We ran HSE on a neutral missing Mo atom in MoO$_3$ in Pnna (32-atom supercell) and found that its calculated maximum gap around the Fermi energy is 1.676 eV and its calculated energy gap between occupied and unoccupied states is 1.532 eV. In experiments on undoped MoO3 (Pnma), the optical gap is 3.0 eV (optical absorption). We ran GGA-PBEsol on P substituting for N (next to 2 Si) in Mg2SnSiN4 in P2221 (6.25% P) and found that its calculated maximum gap around the Fermi energy is 0.954 eV and its calculated energy gap between occupied and unoccupied states is 0.954 eV. We ran DD-RSH-CAM on Cd2SSe in Pm and found that its calculated maximum gap around the Fermi energy is 2.058 eV and its calculated energy gap between occupied and unoccupied states is 2.058 eV. We ran optB86b-vdW on N-site S (site 5 of 6) in BaWN$_3$ in P1 (substitution level 1/18) and found that its calculated maximum gap around the Fermi energy is 0.532 eV and its calculated energy gap between occupied and unoccupied states is 0.000 eV.